Cu diffusion along the coincidence-site-lattice interface between Ir(111) and O-terminated α-quartz SiO2(0001), coincidence-site match of 13:4 surface cells, θ = 13.9°, SiO2 strain -0.4%, -0.4% | DFT (r2SCAN) (remark: this method missed its lab check; an idealized interface) | E_m of the substitutional Cu–Ir vacancy pair along [-101] 2.34 eV | E_m of the substitutional Cu–Ir vacancy pair along [1-21] 2.34 eV | Cu interstitial/interstitialcy migration energy, [-101] direction 0.95 eV | Cu interstitial/interstitialcy migration energy, [1-21] direction 0.95 eV